Calculated properties

A 2D form of MoSeTe (Pm, No. 6) (1 layer) was studied in rSCAN (remark: doubtful: it includes the strain energy of another functional's geometry), where its ΔH$_{f}$ equals -0.52 eV per atom.
Within PBEsol, Sn substituting for Al in MgInAlO4 (R3m) (1 in 4) is found to have a substitution energy E$_{sub}$ of 5.16 eV.
Within r2SCAN, a Pb substitutional on Sb (next to 4 Bi, 2 Sb and 6 Yb) in YbBiSb (Amm2, No. 38) (1 in 12) (remark: doubtful: it includes the strain energy of another functional's geometry) is found to have a substitution energy E$_{sub}$ of 0.28 eV.
Within optB88-vdW, Pd4Ni2Sn2Ge (Pm) is found to have a mean atomic volume of 16.2 Å^3/atom.
A neutral In monovacancy (next to 1 Ga and 3 S) in ordered In$_{0.5}$Ga$_{0.5}$S$_{0.5}$Se$_{0.5}$ (P3m1, No. 156) (32-atom cell) was studied in PBE+D3(BJ), where its average outward breathing displacement of the defect's nearest neighbours equals -0.043 angstrom and its maximum atomic displacement in the host lattice equals 0.659 angstrom.
Lu$_{3}$ScGa$_{2}$Al$_{2}$O$_{12}$ (R3, No. 146) was studied in SevenNet-0 (machine-learned potential) (remark: doubtful: the cell and its end members may not have kept one structure), where its mixing enthalpy with respect to R3 Lu$_{2}$GaAlO$_{6}$ and R3 Sc$_{2}$GaAlO$_{6}$ equals 2.915 meV/atom.
A 2D form of 1T-hafnium diselenide (3 layers) was studied in LDA, where its conduction band minimum below the vacuum level equals 5.36 eV.
Within PBE, Sn$_{5}$Sb (Cm, No. 8) is found to have a lattice parameter a of 6.734 angstrom, a unit cell dimension b of 6.044 angstrom, a c-axis lattice parameter of 8.723 angstrom, a crystallographic density D$_{x}$ of 6.896 g/cm³, an average nearest-neighbour interatomic distance of 3.079 angstrom and a lattice parameter β (conventional cell) of 104.0 deg.
Cd3HgSe3S (Pm) was studied in PET-MAD-S 1.6+D3(BJ) (machine-learned potential), where its mean atomic volume equals 27.7 Å^3/atom.
Within PBEsol+D3(BJ), a N substitutional on O in Li$_{2}$O (lithium oxide) (R$\bar{3}$m, No. 166) (under +2% of biaxial strain in the (111) plane, 12.5% N) is found to have a total spin magnetic moment of the cell of 1 μ_B and a maximum local spin moment of 0.582 μ_B.
Within GFN1-xTB (tight binding), ZrWS$_{3}$Se (P3m1, No. 156) (remark: doubtful: it relaxed to a cell whose proportions differ from the given one's by over 8%) is found to have a DOS within ~0.4 eV of E$_{F}$ of 0.270 states/eV per atom.
Within LDA, the (110) surface of potarite (PdHg) (8.5 Å film) is found to have an average nearest-neighbour interatomic distance of 2.758 angstrom, a distance between the top and bottom atomic planes of the slab of 6.620 angstrom and a min. internuclear distance of 2.707 angstrom.